Computed values

| crystal | system | method | remark | result |
|---|---|---|---|---|
| AlMe3 adsorbed on fluorinated wurtzite ZnO(10-10), with 11.9 F per nm² | molecular adsorption, coverage 0.75 nm⁻² | r²SCAN+rVV10 | not checked against measurements; the surface is metastable, as it has a lower form; a bond of the surface opens | E$_{ads}$ (vs. ½ Al2Me6) -1.08 eV |
| wurtzite GaN with Lu on 8.33% of the cation sites | (0001) film at -1% biaxial strain, one quasi-random Ga44Lu4N48 cell, uniform polarization reversal through the layered hexagonal structure | r²SCAN+rVV10 | not checked against measurements | ΔE$_{sw}$ (switching barrier) 567.0 meV per formula unit; end-point energy difference of the switching path (final minus initial) at fixed dopant arrangement 0.1 meV per formula unit; ferroelectric polarization P$_s$ along c, half of the total reversal 2P_s 133.0 μC/cm2 |
| aluminium nitride (AlN) | Bi substitutional on Al, charge +2, no free-carrier scattering, 1e20 defects/cm³ | PBEsol (partly with r²SCAN force constants) + T-matrix and Boltzmann transport | the same calculation in r2SCAN missed its lab check on dopants that give free carriers; the defect's scattering is probably a little low; from a small supercell, whose images affect the defect strongly | mode-averaged phonon-defect scattering rate at 2 THz with only the interatomic force constants (IFCs) perturbed 0.30 ns⁻¹; mode-averaged phonon-defect scattering rate at 3 THz with only the interatomic force constants (IFCs) perturbed 1.9 ns⁻¹; mode-averaged phonon-defect scattering rate at 4 THz with only the interatomic force constants (IFCs) perturbed 7.0 ns⁻¹; mode-averaged phonon-defect scattering rate at 6 THz with only the interatomic force constants (IFCs) perturbed 99 ns⁻¹; mode-averaged phonon-defect scattering rate at 8 THz with only the interatomic force constants (IFCs) perturbed 87 ns⁻¹; mode-averaged phonon-defect scattering rate at 12 THz with only the interatomic force constants (IFCs) perturbed 42 ns⁻¹ |
| GaAs | oxygen at an interstitial site (O$_{\mathrm{i}}$), charge 0, C1 symmetry, local vibrational mode: the 2nd highest of 2 | r2SCAN | - | harmonic vibrational wavenumber 428 cm^-1; harmonic vibrational frequency (64-site supercell, single k-point) 428 cm^-1; harmonic wavenumber after ¹⁶O → ¹⁸O isotopic substitution of the defect's oxygen 414 cm^-1 |
| hafnon (HfSiO$_4$) | nitrogen–vacancy defect pair (N$_{\mathrm{O}}$–V$_{\mathrm{O}}$), charge +2, spin 1/2, about Cs symmetry, nucleus: O with 1 Si at 1.63 Å and 2 Hf at 2.13 to 2.28 Å, 2.9 Å from the atom with the most spin, mean of 2 alike | HSE06 | - | smallest-magnitude principal value of the ¹⁷O hyperfine tensor 0.43 MHz; oxygen-17 hyperfine interaction tensor eigenvalue with the middle absolute value 0.55 MHz; largest-magnitude principal value of the ¹⁷O hyperfine tensor -5.76 MHz; core contribution to the ¹⁷O Fermi contact term 1.45 MHz |
| Si | tin–nitrogen defect pair (Sn$_{\mathrm{Si}}$–N$_{\mathrm{i}}$), charge -1, Cs symmetry, local vibrational mode: the highest of 3 | r2SCAN | - | Δω$_{harm}$ (¹⁴N → ¹⁵N at the defect N) -24.6 cm^-1 |
| 180° ferroelectric domain wall lying in the (10$\bar{1}$0) plane of wurtzite SiC | zigzag IDB*, -2% biaxial strain in the c-plane | PBEsol | not checked against measurements | wall energy 527 mJ/m²; domain-wall sideways-motion barrier per unit area (entire wall advancing one step) 1038.8 mJ/m²; polarisation difference between the two domains separated by the wall 400.1 μC/cm2 |
| a-InGaZnO$_4$ at a low density of 5.24 g/cm³ | Zn atom (neighbours O at 1.94, 1.96, 1.99 and 2.12 Å; nearest metal Zn at 3.07 Å; 2.71 Å from the defect) at interstitial H (charge +1; as a hydroxyl; nearest metals In at 2.6 Å, Zn at 2.7 Å, Zn at 2.7 Å, Zn at 2.7 Å and Ga at 3.3 Å) | LAK ΔSCF on r²SCAN geometries | not checked against measurements; a learned potential made the glass; without the cell's charged background, about 0.2 eV higher per unit of positive charge | zinc 2p core-level binding energy minus its mean value in the film without defects 0.18 eV |